crystal; symmetry; theory; result
β-SbO2; C2/c; DFT-r2SCAN; "electron density-of-states effective mass 1.6 m_0; effective density of states in the conduction band at 300 K 5.2e+19 cm^-3; energy distance from the lowest conduction band to the next 1.18 eV; hole eff. mass 1.9 m_0; DOS effective mass m*_DOS (holes) 3.7 m_0; 300 K effective density of valence-band states N_V 1.8e+20 cm^-3"
monoclinic Gd3ONSe2; C2/m; DFT-r2SCAN; "electron density-of-states effective mass 1.5 m_0; effective density of states in the conduction band at 300 K 4.8e+19 cm^-3; E(next same-spin CB) − E(lowest CB) 0.05 eV; hole eff. mass 1.6 m_0; DOS effective mass m*_DOS (holes) 2.8 m_0; 300 K effective density of valence-band states N_V 1.2e+20 cm^-3"